Calculated properties

phonons alone in r2SCAN, at 300 K predicts that Ca2YCu2Si2S (P6_3/mmc) has an electron mean free path λ at 300 K (r2SCAN, with any SOC correction) of 9.3 nm and a resistivity due to phonon scattering at 300 K, calculated with the r2SCAN functional and any correction for spin-orbit interaction of 28.01 μΩ cm.